DFT results

According to r²SCAN, an As dangling bond (backed by two Ga) with added H near the interface of Al2O3 on As-terminated GaAs(001) (in the GaAs, 0.7 Å away from interface 1 with Al2O3, top (001) face, arsenic termination) (remark: one site in one model; this method missed its lab check) has a As-H bond length (charge state 0) of 1.554 Å, a harmonic As-H stretch wavenumber (charge state 0) of 1937 cm-1, an anharmonic As-H stretch wavenumber (charge state 0) of 1843 cm-1, a harmonic As-D stretch wavenumber (charge state 0) of 1380 cm-1 and an anharmonic As-D stretch wavenumber (charge state 0) of 1332 cm-1.